formula & symmetry & functional & r²SCAN energy gap with spin-orbit interaction [eV] \\
\hline
SrCaPbCl6 & P42nm & r2SCAN with spin–orbit coupling & 4.04 \\
Cs₃F₇Sn & P4/mbm, No. 127 & r2SCAN with spin–orbit coupling & 4.59 \\
NaO₇P₂Tl & P-1, No. 2 & r2SCAN with spin–orbit coupling & 2.42 \\
Ba₆Br₂ClN₃ & P-3m1, No. 164 & r2SCAN with spin–orbit coupling & 1.23 \\